Calculated properties

## Na3TaSeS3 (R3c)
r²SCAN+rVV10 results
hydrostatic piezoelectric coefficient dh: 6.8 pC/N
minimum principal strain per unit electric field along the polar axis: -8.6 pC/N
maximum shear piezoelectric coefficient: 26.3 pC/N
largest squared coupling factor of the thickness-shear mode: 6.4 %